Calculated properties

When Si₃Te₄ [#166] is calculated with r2SCAN+rVV10, the atomic volume is 25.5 A^3/atom.
We ran r2SCAN on In₂SbTe [#123] and found that its atomic volume is 29.0 A^3/atom.
When LiNbO3-type MgTiO₃ [#161] (-0.5% axial strain in the [0001] direction) is calculated with DD-r2SCANH, the calculated E_g (direct) is 5.785 eV. In the lab, unstrained MgTiO3 (geikielite, R-3) shows a band gap of 3.7 eV.
When HfGeS₂ [#166] is calculated with HISS, the mean density of states in a window of roughly ±0.2 eV centred on E_F is 0.369 states/eV per atom and the ⟨v_F⟩ is 7.598 10⁵ m/s.